Simulation summary

When tetragonal MgFePt2 (P4/mmm, No. 123) ((001)-plane biaxial strain: +0.5%) is calculated with SevenNet-l3i5 (machine-learned potential) (remark: doubtful: it relaxed to a cell whose proportions differ from the given one's by over 8%), the lowest optical-branch frequency at the BZ center (negative for an imaginary mode) is 68.03 cm-1.
We ran PBEsol on Ca2MgNSb (P4/mmm) and found that its ΔE_f is -1.02 eV atom⁻¹.
When TaReS3Te (P3m1) is calculated with SCAN+rVV10, the calculated E_gap is 0.00 eV.
We ran HSE06 on trigonal Ge11C (P3m1, No. 156) and found that its calculated E_gap is 0.00 eV.
We ran HSE06 on cubic NbTa2 (Fd-3m, No. 227) and found that its bulk modulus B is 198 GPa.
We ran HSE06 on tetragonal Sc4NiCu3 (P4/mmm, No. 123) and found that its cell volume per atom is 17.0 Å^3/atom.
We ran PET-MAD-S 1.6 (machine-learned potential) on monoclinic Cd2Sn2AsBiSb2 (C2, No. 5) and found that its lowest optical-branch frequency at the BZ center (negative for an imaginary mode) is 35.15 cm-1.
We ran SOGGA on NiAlO3 (R-3) and found that its magnetic moment is 0.20 μ_B/atom.
When monoclinic CoTlSi (P21/m, No. 11) is calculated with PBEsol+DMFT, the largest long-lived d-shell local moment in the paramagnetic state is 0.130 Bohr magnetons, the instantaneous d-shell moment (maximum over sites) is 1.348 Bohr magnetons and the effective mass enhancement is 1.237.
When half-Heusler NbIrSn is calculated with r²SCANh, the cell volume per atom is 19.7 Å^3/atom.
We ran PBEsol+U on rhombohedral BeCdZn2Te4 (R3m, No. 160) and found that its cell volume per atom is 27.7 Å^3/atom.
When trigonal InAl2SbAs2 (P3m1, No. 156) is calculated with HSE06, the calculated E_gap is 1.03 eV.
When cubic Na4BrF3 (Pm-3m, No. 221) is calculated with PBEsol+D3(BJ), the cell volume per atom is 16.1 Å^3/atom.
When orthorhombic ZnGeO3 (Amm2, No. 38) is calculated with HSE06, the calculated E_gap is 3.29 eV.
We ran PBEsol on orthorhombic Zr2AuAg (Pmmm, No. 47) (lattice fixed to that of Zr2AuZn) and found that its e-ph coupling constant is 0.741 and its mean free path l_e of conduction electrons at 300 K is 3.728 nm.
When trigonal HfSnS2Te2 (P-3m1, No. 164) is calculated with LDA, the elastic modulus C33 is 52.32 GPa, the elastic modulus C44 is 20.25 GPa and the Poisson's ratio (Voigt–Reuss–Hill average) is 0.259.